Computed values

1. monoclinic SnK2Cl6: GGA-PBEsol E_form -1.52 eV/atom [measured: SnK2Cl6 (Fm-3m): formation enthalpy = -1.7009 eV/atom (298 K)]
2. In5YN6 in C2/m: PET-OMat-S (machine-learned potential) E_form -0.09 eV/atom
3. Sb4S3Te3 in C2/m: r²SCAN+D3(BJ) (remark: doubtful: it includes the strain energy of another functional's geometry) E_form -0.17 eV/atom
4. TaNbCSi in R3m: GGA-PBEsol E_form -0.48 eV/atom
5. Li2Fe3BiO8 in R-3m: PBE+U E_form -1.75 eV/atom
6. AuCuIn2 in P-3m1: GGA-PBEsol E_form -0.13 eV/atom
7. InY4N5 in R-3m: PET-OMat-S (machine-learned potential) E_form -1.39 eV/atom
8. GaAuScY in P-43m: GGA-PBEsol E_form -0.72 eV/atom